Ta [Im-3m], in shear on (110) along [1-11], other stresses relaxed | r²SCAN (remark: the structure may change to another form before the highest stress) | interatomic distance of the Ta-Ta neighbours stretched most by the load at 12.2% strain in shear: 3.486 Å | interatomic distance of the Ta-Ta neighbours stretched most by the load at 14% strain in shear: 3.514 Å | interatomic distance of the Ta-Ta neighbours stretched most by the load at 17.5% strain in shear: 3.577 Å | interatomic distance of the Ta-Ta neighbours stretched most by the load at 21% strain in shear: 3.648 Å | interatomic distance of the Ta-Ta neighbours stretched most by the load at 22.8% strain in shear: 3.686 Å | interatomic distance of the Ta-Ta neighbours stretched most by the load at 24.5% strain in shear: 3.728 Å